{"compound": "platinum diselenide", "space_group": "R3̄m", "method": "r2SCAN+rVV10", "exfoliation energy [meV/Å²]": 20.1, "exfoliation energy [meV/atom]": 79, "exfoliation energy from a better stacking [meV/Å²]": 22.1}